Simulation summary

## NbV₂S₆ (R3̄, No. 148)
DFT-LDA results
remark: doubtful: it includes the strain energy of another functional's geometry
formation enthalpy: -1.05 eV per atom

## TaMnCoAl (F-43m)
PET-OMat-S+D3(BJ) (machine-learned potential) results
frequency of the lowest Γ-point optical mode (negative values denote imaginary frequencies): 210.1 cm-1
lattice thermal conductivity at 300 K, averaged over x, y and z: 29.17 W/(m K)
orientation-averaged phonon thermal conductivity at 300 K for isotopically pure material: 29.17 W/(m K)

## Y3SiC (Pm-3m)
SevenNet-l3i5 (machine-learned potential) results
frequency of the lowest Γ-point optical mode (negative values denote imaginary frequencies): 91.94 cm-1

## CaHfN₂ (I4₁/amd, No. 141)
SCAN+rVV10 results
volume per atom: 12.7 Å^3/atom

## In₄Al₃Sb₄As₃ (R3m, No. 160)
GGA-PBEsol results
formation enthalpy: -0.14 eV per atom

## Mo3Te2SSe3 (Cm)
r2SCAN+SOC results
remark: doubtful: it includes the strain energy of another functional's geometry
formation enthalpy: -0.62 eV per atom

## Ni₃AuSn₂ (P3̄m1, No. 164)
GGA-PBEsol results
frequency of the lowest Γ-point optical mode (negative values denote imaginary frequencies): 61.00 cm-1
ab-plane electron-phonon resistivity at 300 K: 12.02 uOhm cm
c-axis ρe-ph at 300 K: 19.00 uOhm cm
λe-ph: 0.328
mean free path of electrons at 300 K: 8.082 nm

## Te₅Se₃O₁₆ (Pm, No. 6)
r2SCAN+D3(BJ) results
average nearest-neighbor distance around Te (CN = 3): 1.916 Å

## Mo3Cu2Al3 (P3m1)
HSE results
density of states within about 0.2 eV of the Fermi energy: 0.447 states/eV per atom

## Ti₃GaC (Cmcm, No. 63), under uniaxial strain of -1.6% in the [001] direction
GGA-PBEsol results
volume per atom: 13.6 Å^3/atom

## In₂BP₃ (I4̄m2, No. 119), -2.4% (001) biaxial strain
GGA-PBEsol results
lattice strain Δd/d0 of the (001) planes: 1.965 %

## Ni₂AuSn (Fm3̄m, No. 225)
r²SCAN results
lattice parameter a: 6.135 Å
crystallographic density Dx: 12.46 g/cm^3
nearest-neighbor distance averaged over all atoms: 2.656 Å